[PBEsol] Ga₃InP₂Sb₂ (I4̄m2): computed bandgap = 0.00 eV
[HSE06] Al₄B₂N₂As₃P (P1), at 10 GPa: longest B bond length in the first coordination shell = 1.533 angstrom, relative volume change = -6.570 %
[HSE06] LaCaSe₂ (P4/mmm): Debye temperature ΘD from the average sound velocity = 292.9 K
[PET-OMat-S (machine-learned potential)] CaNi5Se6 (C2/m) (remark: without LO-TO splitting): top zone-centre optical mode = 254 cm^-1
[MACE-MPA-0 (machine-learned potential)] CdPb₃S₂Se₂ (R3̄m): bulk modulus B = 51 GPa
[GFN1-xTB (tight binding)] Ga2Al4P5As (P3m1): stiffness matrix element C44 = 29.96 GPa, ν_VRH = 0.260, empirical-model Hv = 5.092 GPa, longitudinal acoustic velocity (polycrystalline average) = 5.860 km/s, isotropic aggregate VS = 3.339 km/s, Debye temperature ΘD from the average sound velocity = 395.3 K
[N12] MgZr₂N (Cmcm): computed bandgap = 0.00 eV
[r2SCAN] t-VLaO₄ (remark: doubtful): orientationally averaged effective hole mass (harmonic average) = 1.566 m_0
[r2SCAN] Ni₃MoSi₅ (P3m1): cell parameter a = 3.736 angstrom, cell parameter along the c axis = 9.964 angstrom, theoretical density = 5.687 g/cm³, mean nearest-neighbour distance = 2.310 angstrom
[LAK] SrZrF6 (Fm-3m), on the lattice of SrTiF6: computed bandgap = 7.83 eV
[PET-MAD-S 1.6 (machine-learned potential)] Hg₃BeS₄ (P4̄3m): bulk modulus B = 64 GPa
[HSE06] Pt₉Ti₂Mg (P4/mmm): computed bandgap = 0.00 eV
[r2SCAN] Nb₅Te₄ (I4/m), +3% axial strain in the [001] direction (remark: doubtful: the average over energy may be far from the value at the Fermi level itself, and can even change the other way): mean density of states in a window of roughly ±0.2 eV centred on EF = 0.609 states/eV per atom
[TPSS] ordered SnS₁.₅Se₀.₅ (Pm): computed bandgap = 1.14 eV
[HSE06] Nb3VAs4Te4 (C2): magnetic moment = 0.18 Bohr magnetons per atom
[MACE-MPA-0+D3(BJ) (machine-learned potential)] Li2MgCdP2 (P-4m2): ΔEf = -0.63 eV per atom